First-principles data

1. Y5LuRu4Ni2 in I4/mmm: vdW-DF2 (remark: doubtful: it includes the strain energy of another functional's geometry) formation energy referenced to the P4/mmm phases of Y₃Ru₂Ni and Lu₃Ru₂Ni 1.271 meV per atom